Simulation summary

TaIrAl in #63
functional: r2SCAN meta-GGA
shear modulus: 116 GPa
elastic modulus: 301 GPa